Compound, Space group, Method, Result
triclinic Fe2Rh5Ir2 intermetallic, P-1, r2SCAN, maximum spin moment within an atomic sphere 3.21 μ_B
orthorhombic NiO6PbSe2, Cmc2_1, r2SCAN+U, maximum spin moment within an atomic sphere 1.71 μ_B; energy of the most stable non-altermagnetic spin configuration with respect to the most stable altermagnetic one -2.6 meV per magnetic atom
LaMnCoP2, I-4m2, r2SCAN, maximum spin moment within an atomic sphere 2.86 μ_B
monoclinic sodium cerium uranium nitride Na3CeU2N6, C2/m, r2SCAN, maximum spin moment within an atomic sphere 0.85 μ_B